formula & space group & system & functional & remark & result \\
\hline
beta-Ga2O3 & C2/m & Cl on O's site next to Cl on O's site & hybrid DFT (HSE06) & - & complex binding energy (positive means attraction) for Fermi level at the host's own trapped hole's level -0.33 eV; complex binding energy (positive means attraction) for E$_{F}$ at midgap -0.33 eV; complex binding energy (positive means attraction) for E$_{F}$ at the CBM -0.33 eV; complex binding energy (positive means attraction) for neutral pair from neutral constituents -0.33 eV \\
monoclinic HfO$_{2}$ & P2$_{1}$/c & sulfur atom occupying an oxygen lattice site paired with a magnesium atom occupying a hafnium lattice site & DFT (r2SCAN) & Mg_Hf–S_O(+4) may not be converged & complex binding energy (positive means attraction) for Mg$_\text{Hf}$[0] + S$_\text{O}$[4+] ⇌ (Mg$_\text{Hf}$-S$_\text{O}$)[4+] 4.20 eV \\
sinoite (N$_{2}$OSi$_{2}$) & - & nitrogen-on-oxygen antisite defect paired with a nitrogen-on-oxygen antisite defect & PBE0 & - & complex binding energy (positive means attraction) for N$_\text{O}$[+] + N$_\text{O}$[+] ⇌ (N$_\text{O}$-N$_\text{O}$)[2+] 2.14 eV; complex binding energy (positive means attraction) for N$_\text{O}$[0] + N$_\text{O}$[+] ⇌ (N$_\text{O}$-N$_\text{O}$)[+] 2.19 eV; complex binding energy (positive means attraction) for N$_\text{O}$[0] + N$_\text{O}$[0] ⇌ (N$_\text{O}$-N$_\text{O}$)[0] 0.67 eV; complex binding energy (positive means attraction) for N$_\text{O}$[-] + N$_\text{O}$[-] ⇌ (N$_\text{O}$-N$_\text{O}$)[2-] -0.52 eV \\
hafnium zirconium oxide HfZrO$_{4}$ & Pc & strontium atom occupying a hafnium lattice site paired with a gallium atom occupying a hafnium lattice site, compositionally ordered alloy & PBE0 & the host may rearrange around Ga_Hf–Sr_Hf(0) & complex binding energy (positive means attraction) for Ga$_\text{Hf}$[0] + Sr$_\text{Hf}$[0] ⇌ (Ga$_\text{Hf}$-Sr$_\text{Hf}$)[0] 1.19 eV \\
α-quartz O$_{2}$Si & P3$_{2}$21 & native oxygen interstitial paired with a sulfur atom occupying an oxygen lattice site & hybrid DFT (HSE06) & S_O–O_i(+2) has rearranged away from the named sites; the host may rearrange around S_O–O_i(+2); S_O(+2) may not be converged; the host may rearrange around S_O(+2) & complex binding energy (positive means attraction) for E$_{F}$ at the VBM 3.28 eV \\
hexagonal GaN & - & nitrogen monovacancy paired with a silicon atom occupying a gallium lattice site & hybrid DFT (HSE06) & Si_Ga–v_N(+4) may not be converged & complex binding energy (positive means attraction) for Si$_\text{Ga}$[+] + V$_\text{N}$[3+] ⇌ (Si$_\text{Ga}$-V$_\text{N}$)[4+] -1.47 eV \\
m-O$_{2}$Zr & - & oxygen monovacancy paired with a carbon atom occupying an oxygen lattice site & DFT (r2SCAN) & C_O–v_O(+6) may not be converged; the host may rearrange around C_O(+4) & complex binding energy (positive means attraction) for C$_\text{O}$[4+] + V$_\text{O}$[2+] ⇌ (C$_\text{O}$-V$_\text{O}$)[6+] -0.24 eV \\
zinc blende BN & - & boron monovacancy paired with a magnesium atom occupying a boron lattice site & hybrid DFT (HSE06) & Mg_B–v_B(-4) may not be converged; Mg_B–v_B can rearrange into a lower defect; v_B(-3) may not be converged & complex binding energy (positive means attraction) for Mg$_\text{B}$[-] + V$_\text{B}$[3-] ⇌ (Mg$_\text{B}$-V$_\text{B}$)[4-] -1.77 eV \\
rutile SnO2 & P42/mnm & Al on Sn's site next to N on O's site & hybrid DFT (HSE06) & Al_Sn–N_O(+3) has rearranged away from the named sites; N_O(+4) may not be converged; the host may rearrange around N_O(+4) & complex binding energy (positive means attraction) for Al$_\text{Sn}$[-] + N$_\text{O}$[4+] ⇌ (Al$_\text{Sn}$-N$_\text{O}$)[3+] 4.01 eV \\
alpha-Al$_{2}$O$_{3}$ & R$\bar{3}$c & silicon atom occupying an aluminum lattice site paired with a carbon atom occupying an oxygen lattice site & hybrid DFT (HSE06) & C_O–Si_Al(+5) has rearranged away from the named sites; C_O–Si_Al(+5) may not be converged; the host may rearrange around C_O–Si_Al(+5); C_O(+4) may not be converged & complex binding energy (positive means attraction) for C$_\text{O}$[4+] + Si$_\text{Al}$[+] ⇌ (C$_\text{O}$-Si$_\text{Al}$)[5+] -0.88 eV \\
4H-CSi & P6$_{3}$mc & native carbon interstitial paired with a phosphorus atom occupying a carbon lattice site & hybrid DFT (HSE06) & - & complex binding energy (positive means attraction) for E$_{F}$ at midgap 0.10 eV; complex binding energy (positive means attraction) for E$_{F}$ at the CBM 1.01 eV \\
zinc-blende GaAs & F-43m & Cu on Ga's site next to interstitial H & hybrid DFT (HSE06) & - & complex binding energy (positive means attraction) for Cu$_\text{Ga}$[-] + H$_\text{i}$[+] ⇌ (Cu$_\text{Ga}$-H$_\text{i}$)[0] 1.04 eV; complex binding energy (positive means attraction) for Cu$_\text{Ga}$[2-] + H$_\text{i}$[+] ⇌ (Cu$_\text{Ga}$-H$_\text{i}$)[-] 1.38 eV \\